Simulation summary

crystal  space group  case  theory  remark  result
TaWN$_2$  Imm2, no. 44  sheared by +2.25% between the [100] and [001] axes  LAK  -  density of states within about 0.2 eV of the Fermi level 0.344 states/eV per atom; mean Fermi velocity 5.404 10⁵ m/s
In$_2$Te$_3$  -  sheet, lattice parameters set to Sb$_2$Te$_3$ values  PBE+D3  -  electron affinity 3.96 eV
ordered AlP$_{0.25}$As$_{0.75}$  Amm2, no. 38  -  DFT-LDA  -  energy of formation -0.53 eV per atom
La2FeScO6  P4/mmm  at 20 GPa  GGA-PBE  -  net moment 0.24 μB per atom
Hf$_3$W$_3$Zr$_2$C$_4$  P3m1, no. 156  (0001) plane strained biaxially by +3.6%  GGA-PBEsol  -  density of states within about 0.4 eV of the Fermi level 0.703 states/eV per atom; energy relative to the unstrained cell 39.29 meV/atom; mean in-plane stress, positive in tension 11.70 GPa
TiO$_2$  P4$_2$/nmc, no. 137  -  GGA-PBEsol  doubtful: the cell is unstable against strain in DFT  elastic constant C11 289.4 GPa; elastic constant C12 337.6 GPa; elastic constant C13 65.76 GPa; elastic constant C33 182.2 GPa; elastic constant C44 -168.0 GPa
SnGe$_2$SiO$_8$  C2, no. 5  (100) plane strained biaxially by +3%  SevenNet-0 (machine-learned potential)  -  energy relative to the unstrained cell 3.086 meV/atom; mean in-plane stress, positive in tension 0.999 GPa
Cd$_2$HgS$_2$Se  P3m1, no. 156  -  MACE-MPA-0 (machine-learned potential)  -  energy of formation -0.48 eV per atom